Ba4TeSe3 (Pm-3m) by DFT (LDA) -> mean electron mass 0.33 m_e
TaP (P-6m2), on the lattice of MoP by DFT-PBE -> lowest optical phonon at the zone centre (negative if imaginary) 409.8 cm⁻¹
Al5As6Ga (#156) by DFT-r2SCAN -> volume 22.9 Å³/atom
AlAs2B3N2 (#25) by DFT-r2SCAN -> calculated band gap 0.59 eV
AlNi2 (#164) by MEAM (force field) (remark: doubtful: this method may have relaxed the cell to another structure than the given one) -> volume 11.6 Å³/atom
AlInMn (#69), (010) biaxial strain, ε = -1.6% by DFT-PBEsol -> lattice constant a 5.443 Å, lattice constant b 8.456 Å, lattice constant c 8.999 Å, density 6.310 g/cm³, mean distance to the nearest neighbour 2.561 Å, shortest distance from In to its first shell of neighbours 2.645 Å
BiSb3Se3Te3 (R3m), +1.6% biaxial strain in the (001) plane by MACE-MPA-0+D3(BJ) (machine-learned potential) -> volume 29.7 Å³/atom
ordered Sn0.4Si0.6 (#8), (001) biaxial strain, ε = -2% by DFT-PBEsol -> energy relative to the unstrained cell 7.526 meV/atom, mean in-plane stress, positive in tension -2.137 GPa